First-principles data

Q: What does GLLB-SC give for PbGeO2 [Cm, no. 8]?
A: The electron effective mass is 0.51 m0.